Calculated properties

Formula, Space group, Method, Real part of the dielectric function at 633 nm, Imaginary part of the dielectric constant at a wavelength of 633 nm
Cu3Ag, C2/m, r²SCAN, -10, 6.1
SrMgNi8Sn4, I422, r²SCAN, -1.8, 11